Calculated properties

* AuAl (P21/m), 0.2 at.% excess Au, cell with β = 92°: r²SCAN + transition-state theory with r²SCAN vibrations (remark: this method missed its lab check on diffusion in compounds; a lower path may exist) Arrhenius activation energy at 300 °C of the net-transport (not tracer) diffusivity of Au (across (100)) 1.09 eV, log10 of the net-transport (not tracer) diffusivity of Au in cm²/s at 100 °C (across (100)) -19.4, log10 of the net-transport (not tracer) diffusivity of Au in cm²/s at 300 °C (across (100)) -14.2, log10 of the net-transport (not tracer) diffusivity of Au in cm²/s at 400 °C (across (100)) -12.8, Arrhenius prefactor of the gold net-transport diffusion coefficient perpendicular to (100) 3e-05 cm²/s, activation volume of the net-transport (not tracer) diffusivity of Au (across (100)) 0.72 atomic volumes